First-principles data

At the r²SCAN with the gap of HSE06, with independent particles level, Be3AlPSe3 (Pmc21) shows a n_max at 450 nm of 2.68.
According to r²SCAN with the gap of HSE06, with independent particles, triclinic BiNbO₄ has a n_max at 450 nm of 2.55.